HSE06@PBE gives an atomically thin sheet of SnS (tin monosulfide) an ionization potential of 4.95 eV. PBE predicts that a sheet of Hf2Zr2Se4Te3S (+2% uniaxial strain along a shortest lattice vector) has an ionization potential of 5.07 eV. PBE gives an atomically thin sheet of Pb3GeSe4 (remark: doubtful) an ionization potential of 3.78 eV. r²SCAN+D3(BJ) gives a sheet of BiSbTe3 (remark: doubtful) an ionization potential of 5.30 eV. PBEsol predicts that an atomically thin sheet of VCrCl6 (in-plane uniaxial ε = +1%, ⊥ shortest lattice translation, other dimensions kept constant) (remark: doubtful: a control may not isolate what it is meant to, or may not be quite as described) has an ionization potential of 5.81 eV. PBEsol gives a sheet of HfZrO3Te (remark: doubtful) an ionization potential of 5.19 eV. PBEsol gives an atomically thin sheet of SnSe2 (tin diselenide) an ionization potential of 5.98 eV. PBE predicts that an atomically thin sheet of Zn2NBr (strained +1% along both in-plane axes) (remark: doubtful) has an ionization potential of 4.36 eV. PBE gives an atomically thin sheet of SbVC2 (strained +1.2% along both in-plane axes) (remark: doubtful) an ionization potential of 5.76 eV. HSE06@PBE gives an atomically thin sheet of Bi3SbTe6 (strained +2% along both in-plane axes) an ionization potential of 5.54 eV. HSE06@PBE predicts that a sheet of Ge2SSe (-2% biaxial strain in its plane) has an ionization potential of 4.14 eV. HSEsol predicts that an atomically thin sheet of NiSnO2Cl2 (remark: doubtful) has an ionization potential of 5.77 eV.